With r2SCAN, we obtain for La2FeAl4Ge2 (I4/mmm) a mean Bader charge (La) of 1.27 e, a mean Bader charge (Fe) of -3.41 e, a mean Bader charge (Al) of 1.16 e and a mean Bader charge (Ge) of -1.89 e.